Calculated properties

We ran GGA-PBEsol on Fe₂Co₃Ge in P3̄m1, trigonal and found that its net moment is 1.62 μB per atom.
When Y₃Co₂Zn in P4/mmm, tetragonal is calculated with v2-sregTM, the net moment is 0.16 μB per atom.
We ran GGA-PBEsol on the (11-20) surface of InCrO2 in R-3m (7.5 Å film) and found that its net moment is 0.64 μB per atom.
We ran GAM on the (110) surface of Co4Pt5Ni in P4/mmm (7.5 Å film) and found that its net moment is 1.14 μB per atom.